compound, case, method, "shortest interfacial O-Ru bond, adsorbate O to substrate Ru [Å]"
"SiMe3(OH) adsorbed on Ru(0001), with a quarter layer of O in hcp hollows (2×2)", "molecular adsorption, coverage 0.99 nm⁻²", vdW-DF2, 2.35